## ordered W0.5Mo0.5Se1.5Te0.5 (space group P2/m, #10), two-dimensional crystal, 2 layers
PBE+D3(BJ) results
energy of cleavage: 0.58 J/m2

## ordered Ga0.5Al0.5P(010) slab (space group Pmc2_1, #26), 13.3 Å film
HSE06@PBE results
electron affinity: 3.51 eV

## AlInO3(100) slab (space group C2/m, #12), 6.3 Å film
PBE+D3(BJ) results
ionization energy: 6.80 eV

## ilmenite cadmium metastannate(0001) slab (space group R-3, #148), 14.8 Å film
LDA results
mean nearest-neighbour (NN) spacing: 2.068 Å
film thickness (nucleus to nucleus): 12.78 Å
minimum distance between any two atoms: 2.024 Å